Crystal	Functional	Separation work [J m⁻²]	Shortest film–substrate distance [Å]	Interface dipole barrier [eV]
cubic AgBr(100) on a tetragonal Ba₃In₂O₆(001) substrate	r2SCAN+rVV10	0.913	2.36	2.44